Calculated properties

* CuAu-ordered CuInS2 (P-4m2), +2% uniaxial strain along [100], other dimensions held: PBE strain energy per atom 2.566 meV/atom, uniaxial stress (tension positive) 2.074 GPa